DFT results

Interstitial Cu in HfZr2C3 (space group P-3m1) was studied in DFT-r2SCAN, where its Cu–host binding energy for a single guest atom equals -4.80 eV, its excess volume of the cell with one added Cu atom over the pristine cell equals 16.0 Å3 and its change in total cell magnetisation on addition of one copper atom equals 0.00 μB.
Within DFT-r2SCAN, Ni₄CuZn₃(100) (space group I4/mmm) (nonmagnetic calculation) is found to have a surface energy of 2.1 J/m2.
Within DFT-PBEsol, Sc₃Te (space group Cmcm) is found to have a shear modulus of elasticity of 39 GPa and a Young's modulus E of 98 GPa.
ScNb₃N₄ (space group Pm3̄m) was studied in DFT-r2SCAN, where its volume equals 11 A^3/atom.
NaInSnSe₄ (space group I4̄) was studied in r²SCAN+rVV10, where its net magnetic moment μ equals 0.0 μB per atom.
Si on As's site in alacranite (As8S9) (space group P2/c) was studied in the study of a defect (r²SCAN+rVV10, against HSE06's band edges), where its E_form (mid-gap Fermi level, growth conditions favoring the defect) equals 1.77 eV.
Y₄GaGe₃(001) (space group Pmm2) was studied in DFT-r2SCAN, where its surface energy equals 1.0 J/m2.
Within r²SCAN+rVV10, SrGa₂Se₄ (space group Cccm) is found to have an equilibrium crystal shape (ECS) elongation of 1.614, a Wulff shape flatness of 1.02, a percentage area of the main crystallographic form in the equilibrium habit of 52 %, an average surface energy γ_avg of the Wulff particle of 0.46 J/m2, an E_f of a 5 nm nanoparticle of -1.127 eV atom⁻¹ and a Wulff shape sphericity Ψ of 0.88.
Within r²SCAN+rVV10, Y₃Pt₄Ga₇(201̄) (space group C2/m) is found to have a surface energy of 1.5 J/m2.
GaPb2Sb (space group I-42d) was studied in r²SCAN+rVV10, where its shear modulus of elasticity equals 17 GPa and its Young's modulus E equals 44 GPa.
Within r²SCAN+rVV10, PbMg2F6 (space group P-31m) is found to have a net magnetic moment μ of 0.0 μB per atom.
CaPdIn₅ (space group P4/mmm) was studied in DFT-PBEsol, where its volume equals 23 A^3/atom.
Within DFT-r2SCAN, Zn24Ga23SbO24N24 (space group Cm) is found to have a net magnetic moment μ of 0.0 μB per atom.
Within r²SCAN+rVV10, (H3O)4HfWF12 (space group C2/m) (remark: the magnetic order is undecided) is found to have a net magnetic moment μ of 0.1 μB per atom.
Cs₂V₄O₉ (space group I4̄2d) was studied in DFT-r2SCAN, where its shear modulus of elasticity equals 20 GPa and its Young's modulus E equals 51 GPa.
(NH4)8(TeBr5Cl)(TeBr6)3 (space group P4mm) was studied in HSE06+D3, where its calculated E_gap with SO coupling equals 2.21 eV, its ρ equals 3.56 g/cc and its energy relative to competing phases equals -1 meV atom⁻¹.
Within DFT-r2SCAN, U₄Ni₂C₅ (space group Pmmm) is found to have a volume of 14 A^3/atom.
Mg₈V₅O₁₆ (space group C2/m) was studied in r²SCAN+U, where its volume equals 10 A^3/atom.
Pu₂Sn(101̄0) (space group P6₃/mmc) was studied in DFT-r2SCAN, where its workfunction equals 2.9 eV.
In₂Ti₂O₇(311) (space group Fd3̄m) was studied in DFT-r2SCAN (remark: perhaps lowered by a distortion), where its surface energy equals 1.1 J/m2.
Within DFT-r2SCAN, NaGaTe₂ (space group I4̄2d) is found to have a ρ of 4.25 g/cc, an energy relative to competing phases of 5 meV atom⁻¹ and a crystal binding energy relative to isolated atoms of 2.83 eV atom⁻¹.
An interstitial cobalt atom in Ba₄(CN₂)N₂ (space group Pnma) was studied in DFT-r2SCAN, where its Co–host binding energy for a single guest atom equals -1.32 eV, its excess volume of the cell with one added Co atom over the pristine cell equals 25.2 Å3 and its change in total cell magnetisation on addition of one cobalt atom equals 1 μB.
Within DFT-r2SCAN, Chevrel phase ErMo₆S₈ (remark: 4f moments left out) is found to have a net magnetic moment μ of 0.0 μB per atom.
double perovskite Sr₂ScSbO₆(113̄) (space group P2₁/c) was studied in DFT-r2SCAN, where its surface energy equals 1.5 J/m2.